First-principles data

tetragonal NiSrSi (P4/nmm) by HISS (remark: without LO-TO splitting) → highest phonon wavenumber at q = 0 (without LO–TO splitting) 360 cm^-1
rhombohedral AgCo3Ca2 (R-3m) by PBEsol+DMFT → theoretical energy gap 0.0 eV
monoclinic Sn2SrCs2Se3S (Cm) by PET-MAD-S 1.6 (machine-learned potential) → shear modulus (VRH average) 9.68 GPa, modulus of elasticity (Hill average) 25.16 GPa, highest phonon frequency at q = 0 for the cell used in the calculation 235.9 cm^-1, ΔE_mix vs. C2/m Cs2SrSn2Se4 and C2/m Cs2SrSn2S4 3.567 meV/atom, Poisson's ratio from the Hill-averaged bulk and shear moduli 0.300, polycrystalline P-wave velocity 2.724 km s⁻¹
trigonal GaY2Sc3N6 (P3m1) by PBEsol → ε(0) 37